DFT results

r2SCAN run on NiPd4In (space group C2/m) finished: m(Ni) = 0.97 μB
r2SCAN+rVV10 run on Al2AmBr8 (space group P2/c) finished: m(Am) = 6.71 μB
r2SCAN run on Ba2ZnTaO6 (space group Fm-3m) finished: m(Zn) = 0.08 μB, m(O) = 0.16 μB
r2SCAN run on CuZn2F8 (space group C2/m) finished: m(Cu) = 0.95 μB, m(Zn) = -0.09 μB
r2SCAN+rVV10 run on NaGaPaCl6 (space group P-31c) finished: m(Pa) = 0.93 μB
r2SCAN run on LaMn6Sn4Ge2 (space group P6/mmm) finished: m(La) = -0.12 μB, m(Mn) = 3.77 μB, m(Ge) = -0.17 μB
r2SCAN+rVV10 run on Sr2PuCl8 (space group C2/m) finished: m(Pu) = 3.81 μB
r2SCAN run on Zr3CoIr2Ga2Al (space group Amm2) finished: m(Co) = 0.95 μB
r2SCAN+U run on AgBiCuO4 (space group Imma) finished: m(Cu) = 0.67 μB
r2SCAN run on CoNi14Pd (space group Amm2) finished: m(Co) = 2.06 μB, m(Pd) = 0.30 μB
r2SCAN+U run on Ba2CuZnFe2F14 (space group C2/c) finished: m(Cu) = -0.76 μB, m(Fe) = 4.06 μB
r2SCAN+U run on CuFe2(PO4)3 (space group C2/c) finished: m(Cu) = -0.78 μB, m(Fe) = 3.88 μB
r2SCAN run on Ti5Cu (space group P-62m) finished: m(Cu) = 0.05 μB
r2SCAN+U run on Ca2NiOsO6 (space group P2_1/c) finished: m(Ni) = 1.65 μB, m(Os) = -0.85 μB
r2SCAN run on CrMn3 (space group P4/mmm) finished: m(Cr) = -3.17 μB
r2SCAN+rVV10 run on Cs2Ce2PuS6 (space group C2/m) finished: m(Ce) = 0.64 μB, m(Pu) = 4.61 μB